According to r²SCAN + T-matrix and Boltzmann transport, a Mo interstitial (Mo(i)) in 4H-carborundum (4H polytype, neutral, 1e20 defects/cm³, 300 K, relaxation-time approximation) (remark: this method missed its lab check) has a frequency up to which the spectral thermal conductivity integrates to 50% of κ_lat of 2.4 THz and a MFP below which phonons contribute 50% of the lattice thermal conductivity of 1700 nm.